At the r2SCAN level, the (131) surface of MnPd6Zn5 (Cmmm) shows a work function of 4.23 eV.
At the LDA level, the (10-14) surface of Hf2Ta2C3 (R-3m) shows a work function of 3.80 eV.
According to r2SCAN, the (110) surface of Y5BeS4 (I4/m) has a work function of 2.64 eV.
According to r2SCAN, the (110) surface of CuMnTiS4 (Imma) has a work function of 5.44 eV.
At the PBEsol level, the (312) surface of Zr2Ge (I4/mcm) shows a work function of 3.78 eV.
At the r2SCAN level, the (210) surface of A15 Nb3Sn (Pm-3n) shows a work function of 4.10 eV.
According to r2SCAN+rVV10, the (001) surface of Sc5SbTe4 (I4/m) has a work function of 3.23 eV.
At the r2SCAN level, the (211) surface of B2 SrCd shows a work function of 2.69 eV.
At the r2SCAN level, the (001) surface of TiCu3 (Pmmn) shows a work function of 4.44 eV.
According to r2SCAN+rVV10, the (20-21) surface of NiAs-type ScTe has a work function of 3.20 eV.
At the r2SCAN level, the (100) surface of Na3Ag3Ga8 (Immm) shows a work function of 3.99 eV.
At the r2SCAN level, the (211) surface of Nb2C (Pnma) shows a work function of 4.31 eV.
At the r2SCAN level, the (221) surface of awaruite (FeNi3) shows a work function of 4.55 eV.
According to r2SCAN, the (210) surface of V6CoNi (Pm-3) (no spin) has a work function of 4.23 eV.
At the r2SCAN level, the (112) surface of ScRu4Ga3 (Pmmm) shows a work function of 4.46 eV.
At the r2SCAN level, the (210) surface of MgAgSb (F-43m) shows a work function of 4.18 eV.
According to r2SCAN+rVV10, the (01-12) surface of Na6GaGe2 (R-3m) has a work function of 2.20 eV.
According to r2SCAN, the (001) surface of Hf4N5 (I4/m) has a work function of 2.75 eV.
According to r2SCAN, the (21-1) surface of Ti5N2 (C2/c) has a work function of 3.21 eV.
According to r2SCAN+rVV10, the (012) surface of HgIn2Te2 (P21/m) has a work function of 4.51 eV.
At the r2SCAN level, the (010) surface of Fe2Ni (Cmcm) shows a work function of 4.59 eV.
According to r2SCAN, the (01-12) surface of Rh2Au (P-3m1) has a work function of 4.95 eV.
According to r2SCAN, the (118) surface of SrZnBi2 (I4/mmm) has a work function of 3.48 eV.
According to r2SCAN, the (111) surface of FeCoB (Fmmm) has a work function of 4.38 eV.